First-principles data

[DFT-HSE06] Ag5In2Sn [Pmmm], neutral Ag vacancy (VAg) (site 2 of 4), 32-atom supercell (remark: doubtful: the k-mesh, or the interpolation on it, may be too coarse): density of states within about 0.4 eV of the Fermi level = 0.289 states/eV per atom
[DFT-PBEsol] BaCaGe (1 0 0) [Pnma], slab thickness = 8.5 Å: surface energy = 0.87 J/m²
[TM] CrCo4Ga3 [P4/mmm], neutral Co vacancy (VCo) (8-fold site), relative to the pure elements, supercell of 32 atoms (remark: doubtful: it includes the strain energy of another functional's geometry): formation energy = 0.76 eV
[DFT-PBEsol] TaNbMoMn (1 1 0) [P4mm], slab thickness = 8.8 Å: work function = 4.59 eV
[TM] YPt2Al3 [P-3m1], Zn replacing Al (ZnAl), 1 out of 27: density of states within about 0.4 eV of the Fermi level = 0.388 states/eV per atom
[HISS] InAl4N5 (1 0 0) [I-4], slab thickness = 7.1 Å: ionization energy = 6.91 eV
[DFT-HSE06] tungsten digermanide (WGe2) [I4/mmm], (1 0 1) surface plane, slab thickness = 15.3 Å: calculated band gap = 0.00 eV
[PBEsol+D3(BJ)] ZnGaBi (1 1 0) [F-43m], slab thickness = 18.6 Å (remark: doubtful: it includes the strain energy of another functional's geometry): surface energy = 0.89 J/m²
[PET-MAD-S 1.6 (machine-learned potential)] CaScSe2 (1 0 0) [P4/nmm], slab thickness = 4.0 Å: surface energy = 0.83 J/m²
[PET-OMat-S (machine-learned potential)] BaMg2Ag4Zn [R-3m], Pt substituting for Ag (13-fold site), 1 in 16: substitution energy = -1.02 eV
[DFT-PBEsol] Nb2Pd [P4/nmm], Li replacing Pd (LiPd), 1 out of 8: substitution energy = 1.04 eV
[DFT-PBEsol] VMnAl2 [F-43m]: shear modulus (Hill average) = 62.95 GPa, Young's modulus (Hill average) = 169.0 GPa, elastic constant C11 = 226.5 GPa, elastic constant C12 = 154.4 GPa, elastic constant C44 = 91.44 GPa
[DFT-PBEsol] Rb2VF2Cl4 [C2/m]: formation energy = -2.09 eV per atom
[PET-OMat-S (machine-learned potential)] Zr2Co3Si4 [Cmce] (remark: without LO-TO splitting): highest zone-center phonon = 417 cm⁻¹
[DFT-r2SCAN] In5Al3Sb8 [Pm], neutral Sb vacancy (VSb) (site 5 of 8), relative to the pure elements, supercell of 32 atoms: formation energy = 2.62 eV
[DFT-PBEsol] B2 ScAu (1 1 0), slab thickness = 19.0 Å: work function = 3.71 eV